Simulation summary

YAgS2 [P212121] by PET-OMat-S (machine-learned potential) => formation enthalpy -1.35 eV/atom
marcasite-type ruthenium dinitride, P = 3 GPa by PET-OMAD-S (machine-learned potential) => volume per atom 8.7 Å3/atom
orthorhombic PbSnSi<sub>2</sub>O<sub>8</sub> [No. 65] by r2SCAN => calculated density 6.875 g/cm^3, mean nearest-neighbour distance 1.841 Å, cell parameter a 6.326 Å, length of lattice vector b 6.514 Å, unit-cell parameter c 5.979 Å, average of the 6 shortest interatomic distances from the Pb site 2.120 Å
monoclinic Cu<sub>2</sub>SiS<sub>3</sub>, uniaxially strained by +3.6% along [001] by PBEsol (remark: without LO-TO splitting) => ω<sub>max</sub>(Γ) 536 cm-1
orthorhombic Ga<sub>4</sub>BSb<sub>5</sub> [No. 44] by PBEsol (remark: without LO-TO splitting) => ω<sub>max</sub>(Γ) 528 cm-1
cubic AlYLuMg [No. 216] by PET-OMAD-S (machine-learned potential) => volume per atom 23.4 Å3/atom
In3Al2P5 [I-4m2], -2% biaxial strain in the (001) plane by PBEsol => strain energy 6.156 meV per atom, direction-averaged in-plane stress σ<sub>ip</sub> (positive for tension) -2.162 GPa
trigonal Zn<sub>3</sub>Cd<sub>3</sub>S<sub>2</sub>Se<sub>4</sub> [No. 156] by r2SCAN+D3(BJ)-ATM => calculated lowest direct band-gap energy E<sub>dir</sub> 1.307 eV